DFT results

We ran MS0 on a neutral V_{Ni} center (4-fold site) in tetragonal SrNi2Sb2 (space group #129) (30-atom cell) and found that its density of states within about 0.4 eV of the Fermi level is 0.559 states/eV per atom.

We ran GGA-PBEsol on ZrTa2AlC2 (space group P63/mmc) (remark: doubtful: the average over energy may be far from the value at the Fermi level itself, and can even change the other way) and found that its density of states within about 0.4 eV of the Fermi level is 0.283 states/eV per atom.

When HfZrTiTe6 (space group P3m1) is calculated with rVV10, the density of states within about 0.4 eV of the Fermi level is 0.420 states/eV per atom.

When an Au_{Cu} center in cubic Cu3Zn (space group #221) (1 in 24) is calculated with GGA-PBEsol, the density of states within about 0.4 eV of the Fermi level is 0.286 states/eV per atom.

When a neutral Ru_{Ga} center in tetragonal Ru2PtGa4 (space group #139) (28-atom cell) is calculated with r²SCAN+SOC, the density of states within about 0.4 eV of the Fermi level is 0.488 states/eV per atom.

We ran GGA-PBEsol on tetragonal Fe4Cu2Al3Ga3 (space group #139) and found that its density of states within about 0.4 eV of the Fermi level is 0.869 states/eV per atom, its spin polarisation near the Fermi level is -2.61 %, its largest spin moment on one atom is 0.033 μB and its energy of mixing from Fe2CuAl3 and Fe2CuGa3 in the P4/mmm structure is 2.848 meV/atom.

We ran HSE12 on B substituting for C (next to 1 C) in YC2 (space group C2/m) (1 in 16) and found that its density of states within about 0.4 eV of the Fermi level is 0.146 states/eV per atom.

When a neutral B_{i} center in cubic CaY6Se8 (space group #225) (60-atom cell) is calculated with GGA-PBEsol (remark: doubtful), the density of states within about 0.4 eV of the Fermi level is 0.347 states/eV per atom.